formula	space group	method	remark	formation energy per atom [eV per atom]
ZrSiS4	I41/amd	HSE06	-	-1.13
C4H5N3O5	P-1	HSE06+D3(BJ)	doubtful: it includes the strain energy of another functional's geometry	-0.52
TaPt2S3Se3	Cm	mBEEF	doubtful: it includes the strain energy of another functional's geometry	-0.47
AgMgCl3	R-3	PBEsol	-	-1.31
VAg2PO6	C2/m	MS0	doubtful: it includes the strain energy of another functional's geometry	-1.73
Al5N2PAs2	Imm2	AM05	doubtful: it includes the strain energy of another functional's geometry	-0.62
Co5Ti3	Cmmm	BEEF-vdW	doubtful: it includes the strain energy of another functional's geometry	-0.32
PbHgLa	P63mc	r2SCAN	-	-0.57
C2H6I5SeTa	Cmc21	r2SCAN+D3(BJ)	-	-0.44
Mg4CaBaAs4	Cmme	PET-MAD-S 1.6 (machine-learned potential)	-	-1.02
Li2Ba2AsBi	P-6m2	WC	doubtful: it includes the strain energy of another functional's geometry	-0.92
TiTeSe	P-3m1	rev-vdW-DF2	-	-0.93